Calculated properties

According to PBEsol, Al substituting for Ag in AgInSe2 (space group R-3m) (1 in 7) has an electronic DOS in a window of about ±0.4 eV centered on the Fermi energy of 0.186 states/eV per atom.

According to LDA, the YRhZn(10-10) surface (space group P-62m) (18.3 Å slab) has an electronic DOS in a window of about ±0.2 eV centered on the Fermi energy of 0.496 states/eV per atom.